At the r²SCAN level, an O atom (bonded to 3 In; to 4 In without the defect; 2.40 Å from the defect) at an O vacancy holding one H (charge -1; as H on metal; the missing O was bonded to 4 In; nearest metals In at 1.7 Å, In at 2.3 Å, In at 2.4 Å, In at 2.7 Å and In at 3.2 Å) in amorphous In-Ga oxide (In:Ga = 3:1) (remark: such values missed their lab check; a learned potential made the glass; it may ionize in a larger cell; metals trap two of the electrons, and in HSE06 such forms are almost never as stable as charge +1) shows a ¹⁷O QCC (C_Q) of 3.56 MHz and an electric-field-gradient (EFG) asymmetry η of 0.48.
According to HSE06 on r2SCAN geometries, Si-site Al impurity at the 90-degree Shockley partial dislocation in silicon [Fd-3m] (Burgers vector 1/6⟨112⟩, line along ⟨110⟩, glide plane (111), core structure: glide set, with the single-period reconstruction, one defect per 15.4 Å of line) (remark: not checked against measurements) has a lowest-formation-energy charge state in the dislocation core, EF at midgap of -1 e, a stable q (bulk site, EF − EV = Eg/2) of -1 e and a Fermi level above the bulk VBM at which the defect at the core changes between charge states 0 and -1 of 0.16 eV.